At the r2SCAN+rVV10 level, CrO(OH) (P4_1, tetragonal) shows a net magnetic moment μ of 0.00 μB/atom.
According to r2SCAN+rVV10, Ca2LaBr6 (P2_1/m, monoclinic) has an E_form of -2.20 eV per atom.
At the an optimally tuned hybrid (PBE-based, with a spin-orbit correction) level, Ba2HfO4 (I4/mmm) shows an offset of the lowest direct gap above the band gap, calculated with the optimally tuned hybrid of 0.14 eV.
According to GGA-PBE, LiNbIrGa (F-43m, cubic) has a volumetric mass density of 10.28 g/cm3, a decomposition energy ΔE_d (compound minus competing phases) of -142 meV per atom and an E_coh per atom of 5.23 eV per atom.
At the r²SCAN level, V4Os3Si (Im-3m, cubic) (spin polarisation off) shows a modulus of rigidity of 36 GPa and an elastic modulus of 102 GPa.
At the r²SCAN level, Li2SnO3 (C2/c) shows a net magnetic moment μ of 0.00 μB/atom.
At the GGA-PBEsol level, Cu(NO3)2 (C2/c, monoclinic) shows a calculated smallest valence-to-conduction band separation at the same k-point of 0.80 eV.
At the r2SCAN+U level, YFeSbO6 (P312, trigonal) shows a volumetric mass density of 5.41 g/cm3 and a decomposition energy ΔE_d (compound minus competing phases) of 80 meV per atom.